Computed values

Within GW (G₀W₀@r²SCAN), CsRbNa4Cu2S4 (Cmmm) is found to have a theoretical band gap of 3.63 eV. Within MS-B86bl, BaMgZnGa2 (I-4m2) (uniaxial strain ε = -1% along [110]) is found to have a density of states within about 0.2 eV of the Fermi level of 0.438 states/eV per atom. Within optB88-vdW, Ca2BiCl (R-3m) is found to have a lowest optical phonon at the zone centre (negative if imaginary) of 44.55 cm⁻¹. Co10SiGe (Imm2) was studied in MACE-MPA-0 (machine-learned potential), where its bulk modulus equals 196 GPa.